{"formula": "gas-phase oxidative addition of HCl to IrH(PF3)3 to form IrH2Cl(PF3)3", "xc": "transition-state theory with Eckart tunneling on ωB97M-V//ωB97X-D3(BJ)", "remark": "this method missed its lab check on rates; may be far slower at low pressure", "log10 rate constant (cm3 molecule-1 s-1, 100 °C, high-P limit)": -14.0, "log10 rate constant (cm3 molecule-1 s-1, 200 °C, high-P limit)": -14.0, "log10 rate constant (cm3 molecule-1 s-1, 300 °C, high-P limit)": -13.9, "log10 rate constant (cm3 molecule-1 s-1, 400 °C, high-P limit)": -13.9}
{"formula": "α-Al2O3", "sg": "R-3c, No. 167", "case": "complex of zirconium incorporated on the aluminum sublattice and fluorine incorporated on the oxygen sublattice, charge +1, spin 1/2, about C1 symmetry, nucleus: Zr with 5 O at 1.99 to 2.16 Å and 1 F at 2.12 Å, part of the defect and with the most spin", "xc": "HSE06", "remark": "hardly checked against measurements for such a metal; much of the isotropic part may be the PAW potential's error; the isotropic part is numerically unsure by about 3 MHz; the orbital term is left out, and may be large; the isotropic part lacks core polarization", "isotropic hyperfine parameter a for zirconium-91 [MHz]": 135}
{"formula": "clean (-111) face of ZrO2 in the monoclinic phase", "case": "C atom (in C12H29N3Ta; bonded to 3 H and C; C-C 1.52 Å; one of 6 alike) of reacted Ta(NtBu)(NEt2)3 (split into C12H29N3Ta (on O and Zr) and C4H10N (on Zr)), surface coverage 0.56 nm⁻²", "xc": "HSE06 ΔSCF on r2SCAN+rVV10 geometries", "remark": "its lab check passed, but had no case like this; other products may be lower", "C 1s core-level binding energy (CLBE, from the surface's pre-adsorption vacuum level, aligned to one measured peak) [eV]": 290.43}
{"formula": "bare NiAl(110)", "case": "ordered monolayer of the alcohol C12H26O (R-OH → RO* + ½ H2, R = dodecyl), 4.33 molecules per nm², 1 per cell", "xc": "rev-vdW-DF2", "remark": "not checked against measurements", "monolayer formation energy per molecule from the uncoated substrate and the vapor (negative values favorable) [eV]": -1.91, "area-normalized reaction energy with respect to the uncoated substrate and the vapor (negative values favorable) [eV/nm²]": -8.3, "surface work function prior to functionalisation [eV]": 4.90}
{"formula": "C", "sg": "Fd-3m", "case": "La on C's site, neutral, 1 unpaired electron, 1e20 defects/cm³", "xc": "PBEsol (partly with r2SCAN force constants) + T-matrix and Boltzmann transport", "remark": "the same calculation in r2SCAN missed its lab check; leaves out scattering by the defect's spin or reorientation; rough, as its electronic state depends on the k-points; the force constants are rough; sensitive to a small gap between the defect's levels", "phonon thermal conductivity at 200 K [W/m·K]": 467, "phonon thermal conductivity at 400 K [W/m·K]": 352, "phonon thermal conductivity at 600 K [W/m·K]": 327}
{"formula": "a-In-Ga-O (cation ratio In:Ga = 1:5)", "case": "O vacancy holding two H (charge +2)", "xc": "r2SCAN", "remark": "not checked against measurements; a learned potential made the glass; without the cell's charged background, about 0.2 eV higher per unit of positive charge; with the core hole its sign may differ; some sites include a lasting rearrangement of the glass", "initial-state ΔE_B(O 1s) (mean for non-hydroxyl O within 4 Å of the defect, referenced to the same atoms in the defect-free cell, averaged over 9 sites) [eV]": 0.19, "ΔBE(O 1s) (initial state, with defect minus without for the same atoms, mean over non-OH O at r ≤ 4 Å from the defect, min over 9 sites) [eV]": 0.06, "ΔBE(O 1s) (initial state, with defect minus without for the same atoms, mean over non-OH O at r ≤ 4 Å from the defect, max over 9 sites) [eV]": 0.30}
{"formula": "Mo3Si", "sg": "Pm-3n", "case": "interstitial Br, under 1 bar each of HBr and H2, if no compound forms", "xc": "PBEsol on rescaled r2SCAN geometries", "remark": "not checked against measurements; the small cell strains the interstitial, raising its energy", "log10 of the bromine solubility (atoms per host atom) at 100 °C": -140.7, "log10 of the bromine solubility (atoms per host atom) at 400 °C": -80.4, "log10 of the bromine solubility (atoms per host atom) at 800 °C": -52.3}
{"formula": "zinc-blende InP", "sg": "F-43m", "case": "Nb on In's site, net spin 1 μB at charge +1 and 2 μB at charge 0", "xc": "HISS", "remark": "such values missed their lab check", "vertical emission energy for radiative electron capture at charge state +1 [eV]": 0.93, "vertical photoionisation energy for electron release from charge state 0 [eV]": 1.27, "vertical optical emission energy, defect to valence band, charge 0 before capture [eV]": 0.46, "vertical absorption energy for exciting a valence band electron to the defect at charge +1 [eV]": 0.80}
{"formula": "Ni3Si", "sg": "Pm-3m, No. 221", "case": "sodium diffusing by the vacancy mechanism, at a Ni lattice site with a paired Ni vacancy, rich limits bounded by the pure elements or by spontaneously forming vacancies, no competing compounds included", "xc": "optB86b-vdW on r2SCAN geometries", "remark": "the same calculation in r2SCAN missed its lab check; an upper bound; diffusion in real samples may be far faster", "activation energy for diffusion including vacancy formation in the nickel-rich limit [eV]": 2.28, "activation energy for diffusion including vacancy formation in the silicon-rich limit [eV]": 1.67}
{"formula": "SnF4(001)", "case": "reaction Sn(SCH3)2* + 2 F* → Sn vacancy + SnF2(SCH3)2(g) at a top Sn atom (originally bonded to 6 F), 1.65 nm² cell", "xc": "rev-vdW-DF2//r2SCAN+rVV10", "remark": "not checked against measurements; a state may be metastable", "desorption energy (E_des) of the etch product [eV]": 3.05}
{"formula": "Ta(110) whose terrace holds 7.3 F atoms per nm²", "case": "etch step *TaO + *F → TaOF(g) (the Ta is an adatom, and takes F from the terrace), 1.23 nm² surface cell", "xc": "transition-state theory on RPBE//r2SCAN+rVV10", "remark": "not checked against measurements; the products lie above the transition state", "log10(k [s⁻¹]) of the activated step at 25 °C": 9.4, "log10(k [s⁻¹]) of the activated step at 250 °C": 11.2, "log10(k [s⁻¹]) of the activated step at 600 °C": 12.1}
{"formula": "TiB2", "sg": "P6/mmm", "case": "Ga migration by the vacancy mechanism, on Ti's site, paired with a vacancy of Ti", "xc": "optB86b-vdW on r2SCAN geometries", "remark": "the same calculation in r2SCAN missed its lab check; may not be converged with the cell's size; an upper bound", "E_a for diffusion at constant c_v [eV]": 4.91}
{"formula": "Pt_6 supported on β-Si3N4 (10-10) with 4.5 NH2 per nm² and 4.5 NH per nm²", "case": "most favorable adsorption geometry found, cluster unreacted with the surface", "xc": "PBEsol", "remark": "the same calculation in r2SCAN+rVV10 missed its lab check; an atom lies within the surface; a lower flat form between the capping groups may have been missed; rests on an intact structure that is metastable against reacting with the surface; the flat form isn't level", "binding energy per atom relative to isolated adatoms (positive = bound) [eV]": 1.29}
{"formula": "Pd2Si", "sg": "P-62m, No. 189", "case": "migration of the carbon interstitial, in the (001) plane, where transport is slowest", "xc": "RPBE + harmonic transition-state theory on rescaled r2SCAN geometries and vibrations", "remark": "not checked against measurements; one saddle of the network is mostly a move of host atoms, with an assumed prefactor; one hop wasn't confirmed by a DFT saddle, so a barrier may be higher", "base-10 logarithm of the diffusivity D (m²/s) at 100 °C": -24.3, "base-10 logarithm of the diffusivity D (m²/s) at 400 °C": -16.4, "base-10 logarithm of the diffusivity D (m²/s) at 800 °C": -12.8, "Arrhenius activation energy E_a of diffusion at 400 °C [eV]": 1.31, "log₁₀[D₀/(m² s⁻¹)] at 400 °C": -6.7}
{"formula": "transition state of the gas-phase abstraction Al(N(CH3)2)3 + NH2 → Al(CH3NCH2)(N(CH3)2)2 + NH3", "case": "along the doublet reaction coordinate", "xc": "ωB97X-D3(BJ)", "breaking C–H bond length [Å]": 1.31, "Mayer bond order of the scissile carbon–hydrogen bond": 0.60, "d(N–H) of the forming bond [Å]": 1.46, "Mayer bond order of the developing nitrogen–hydrogen bond": 0.30}
{"formula": "amorphous mixed oxide of indium, gallium and zinc in the atomic proportions 3:1:1", "case": "O atom (bonded to 1 In and 2 Ga; 2.69 Å from the defect) at an O vacancy holding one H (charge +1; as H on metal; the missing O was bonded to 2 In, 1 Ga and 1 Zn; nearest metals Ga at 1.8 Å, Zn at 2.3 Å, In at 2.6 Å, In at 2.9 Å and In at 3.1 Å)", "xc": "LAK on r2SCAN geometries", "remark": "such values missed their lab check; a learned potential made the glass", "oxygen-17 quadrupolar coupling C_Q [MHz]": 4.45}
{"formula": "[Ba(C4H4O6)(H2O)6] in water", "case": "distorted tricapped trigonal prismatic, singlet, ligand bound by 2 alcohol OH and 1 carboxyl O, protonated at coordinated alcohol O ×2; ligand, in any protonation state: L-tartrate", "xc": "ωB97M-V/SMD//B3LYP-D4 with no outer waters", "Wiberg bond index between Ba and the carboxyl O of the ligand": 0.05, "Wiberg bond order of the Ba–OH bond to the ligand's alcohol group": 0.03, "minimum Ba–water Wiberg bond order": 0.03, "WBI_max(Ba–OH₂)": 0.04}
{"formula": "the reaction SiH2I2* → SiHI2* + H* on Mo/Si-terminated tetragonal MoSi2(110)", "xc": "harmonic transition-state theory on rev-vdW-DF2", "remark": "this method missed its lab check on barriers; it probably has a faster way to split", "log10 k_f(200 °C) in s⁻¹": 7.1, "log10 k_f(300 °C) in s⁻¹": 8.1, "log10 k_f(400 °C) in s⁻¹": 8.8, "log₁₀(k_−1/s⁻¹), reverse step, per site with θ = 1 for each reacting adsorbate, T = 300 °C": 7.5, "log10 of the reactive sticking probability at 300 °C": 0.0}
{"formula": "clean (-111) face of HfO2 in the monoclinic phase", "case": "C atom (bonded to 3 H and C) of intact adsorbed BuSH, surface coverage 0.76 nm⁻²", "xc": "r2SCAN ΔSCF on r2SCAN+rVV10 geometries", "remark": "its lab check passed, but had no case like this", "C 1s core-level binding energy (CLBE, from the surface's pre-adsorption vacuum level, aligned to one measured peak) [eV]": 289.77}
{"formula": "O vacancy with added H and OH near the interface of SiO2 on Si(001) (model 2)", "case": "in the silicon, 0.8 Å away from interface 1", "xc": "r2SCAN", "remark": "one site in one model; a lower structure may be missing; not checked against measurements", "passivation ΔE referenced to molecular H2 and O2, midgap Fermi level of Si, negative if exothermic [eV]": -3.46, "passivation reaction energy (negative if exothermic) from H2O (Fermi level at mid-gap of Si) [eV]": -0.97}
{"formula": "Ru substituting for Si at the coincidence interface of C54 TiSi2(001) with Ru(0001)", "case": "area per solute atom 0.79 nm², surface unit cell ratio 1:3, rotation angle 29.9°, Ru strain 2% and 1.4%, axis convention a < b < c", "xc": "r2SCAN", "remark": "this method missed its lab check; an idealized interface, with no sites tried inside the Ru; the conductor would break within itself first", "free-surface minus interface segregation energy per solute atom (Rice-Wang, negative = embrittling), with the solute on the TiSi2 fracture surface [eV]": -1.07, "ΔW_sep/A, solute on the TiSi2 fracture surface [J/m^2]": -0.22}
{"formula": "Cl-doped CdTe (F-43m, 2.3×10²⁰ cm⁻³, 1.56% of Te sites substituted)", "case": "periodic dopant array, charge state q = 0, cell fixed to the undoped r2SCAN+rVV10 lattice, no SOC", "xc": "r2SCAN", "remark": "not checked against measurements", "Ω_cell × rms electron–dopant matrix element M_kk′ for k and k′ 0.42 Å⁻¹ apart at 0.82 eV from the band edge [eV Å³]": 260}
{"formula": "Fe_3/CH3–Si(111) (one CH3 on each top-layer Si atom)", "case": "most favorable adsorption geometry found, cluster unreacted with the surface", "xc": "PBEsol", "remark": "the same calculation in r2SCAN+rVV10 missed its lab check; may include a change of the surface itself; an atom lies within the surface; the lowest form lies wholly beneath the top layer; the flat form isn't level", "binding energy per atom relative to isolated adatoms (positive = bound) [eV]": 0.32, "energy to remove one atom from the cluster as an isolated adatom [eV]": 0.72}
{"formula": "interstitial hydrogen close to the interface between SiO2 and GaN(1-100)", "case": "3.3 Å into the amorphous SiO2 from interface 1, bonded to 1 O at charge +1, bonded to 1 Si at charge -1, Fermi level at the VBM of GaN, against H2 molecules", "xc": "r2SCAN", "remark": "one site in one model; its depth differs with its charge; not checked against measurements", "defect formation energy in charge state +1 [eV]": -1.83}
{"formula": "β-Ga2O3", "sg": "C2/m", "case": "Be on Ga's site next to C on O's site, charge 0, spin 1/2, on the Ga site with 4 O at a mean 1.84 Å and the O site with 3 Ga at a mean 1.87 Å, about C1 symmetry, nucleus: Ga with 3 O at 1.83 to 1.89 Å and 1 C at 1.96 Å, 1.96 Å from the atom with the most spin", "xc": "HSE06", "remark": "this charge is never the stable one", "⁶⁹Ga quadrupole coupling constant [MHz]": -40.6, "asymmetry parameter η": 0.22, "spin density integrated over the atom's Voronoi cell [electrons]": 0.017, "s contribution to the site's PAW-sphere spin magnetisation [electrons]": -0.002, "spin-up minus spin-down p occupation in the atom's PAW sphere [electrons]": 0.004, "N_d↑ − N_d↓ in the atom's PAW sphere [electrons]": 0.011}
{"formula": "borosilicate glass (Si30B8O72 model, Si:B = 15:4)", "case": "reaction Si-O + H2 → Si-H + H-O of one molecule with one Si-O bond, one typical bond, r = 1.63 Å, θ(Si–O–Si) = 126°, nearest neighbors of attacked Si: 4 O, of leaving O: 2 Si", "xc": "r2SCAN+rVV10", "remark": "not checked against measurements; the glass is a bond-switching model", "encounter complex energy relative to the infinitely separated molecule and glass [eV]": -0.06}
{"formula": "elementary step AlH(CH3)2* → Al(CH3)2* + H* on Al3Sc(111) (Al/Sc termination, N(CH3)2 precoverage 4.3 nm⁻²)", "case": "surface cell area 1.16 nm²", "xc": "optB88-vdW//rev-vdW-DF2", "remark": "this method puts whole depositions too far uphill", "reaction energy E_rxn, non-interacting separate adsorbates [eV]": -0.04}
{"formula": "(101) surface of α-cristobalite SiO2 at a coverage of 4.9 NH2 nm⁻²", "case": "reaction N-H* + SiH(NMe2)3 → N-SiH(NMe2)2* + HNMe2 (first ligand exchange), 1.63 nm² supercell", "xc": "HSE06-D3(BJ)//r2SCAN+rVV10 with a ωB97M-V cluster correction", "remark": "not checked against measurements; the surface is metastable, as it has a lower form", "E(pre-reaction complex) − E(surface) − E(gas-phase reactant) [eV]": -0.89, "reaction energy after byproduct desorption, relative to the separated reactants [eV]": -0.44, "ΔE_rxn from separated reactants to products still adsorbed on the surface [eV]": -0.93, "ΔE_des (gaseous product) [eV]": 0.49}
{"formula": "amorphous mixed oxide of indium, gallium and zinc in the atomic proportions 4:1:1", "case": "O atom (bonded to 3 In and 1 Zn; 3.34 Å from the defect) at interstitial H (charge +1; as a hydroxyl; nearest metals In at 2.4 Å, In at 2.6 Å, In at 2.7 Å, Ga at 2.8 Å and Ga at 2.8 Å)", "xc": "HSE06 on r2SCAN geometries", "remark": "such values missed their lab check; a learned potential made the glass; includes a lasting rearrangement of the glass", "oxygen-17 quadrupolar coupling C_Q [MHz]": 1.37}
{"formula": "transition structure for formation of RhH(CO)2 and GeH3Cl via gas-phase ligand exchange of RhCl(CO)2 with GeH4", "case": "singlet channel, step 2 out of 2", "xc": "ωB97X-D3(BJ)", "unsigned imaginary frequency ν_i [cm-1]": 129, "length of the additional Rh-Ge bond between the two reactants [Å]": 2.63, "Rh-Ge Mayer bond order (extra bond between the reactants)": 0.45, "sum of Hirshfeld charges on the atoms of the first reactant [e]": -0.02}
{"formula": "amorphous In-Ga oxide (In:Ga = 1:2)", "case": "In atom (bonded to 6 O; 3.63 Å from the defect) at an O vacancy (charge +2; the missing O was bonded to 2 In and 2 Ga; nearest metals Ga at 2.3 Å, In at 2.4 Å, Ga at 2.4 Å, In at 2.4 Å and Ga at 3.3 Å)", "xc": "LAK on r2SCAN geometries", "remark": "such values missed their lab check, which had only other elements; a learned potential made the glass", "quadrupole coupling constant C_Q of ¹¹⁵In [MHz]": -322}
{"formula": "Ir(CH2CHCH2)/IrSi(011) (b < a < c setting, Si-terminated) with 2.5 Cl/nm² preadsorbed", "case": "surface cell area 1.57 nm²", "xc": "rev-vdW-DF2", "minimum adsorbate–surface Ir–Si distance [Å]": 2.27, "shortest bond between an Ir atom of the adsorbate and an Ir atom of the surface [Å]": 2.75, "max. Ir-C bond length (adsorbate) [Å]": 2.20, "internal C-H bond length of the adsorbate [Å]": 1.09, "C-C bond length of the adsorbed species [Å]": 1.43}